Formula & Case & Functional & Remark & Result \\
\hline
commensurately grown Si0.5Ge0.5 on the (001) surface of silicon & Si atom (bonded to 3 Si at 2.35 to 2.39 Å; 2.1 Å from the defect's centre; 0.7 Å into the Si0.5Ge0.5 from the interface) at a Si vacancy (charge -1; spin moment 1 μB; 2.1 Å into the Si0.5Ge0.5 from the interface) in a stack & PBEsol ΔSCF on HSE06 geometries & atoms' shifts narrowly missed their lab check; one small model of the interface; the frozen core made Si's shifts 12% too large in test molecules & initial-state contribution to the Si 2p core-level shift relative to the mean line position inside defect-free Si0.5Ge0.5 -0.39 eV \\
amorphous InGaO_x (In/Ga = 1/5) & O atom (neighbours Ga at 1.86 Å (which has 4 O), Ga at 1.90 Å (4 O), In at 2.09 Å (5 O); 2.36 Å from the defect) at an O vacancy holding one H (charge +1; as H on metal; the missing O was bonded to 1 In and 2 Ga; nearest metals Ga at 1.7 Å, In at 2.1 Å, Ga at 2.3 Å, Ga at 3.2 Å and Ga at 3.4 Å) & DFT-r2SCAN & such values missed their lab check; a learned potential made the glass & ¹⁷O quadrupole coupling constant (C_Q) 6.33 MHz; asymmetry parameter η of the electric field gradient tensor 0.29 \\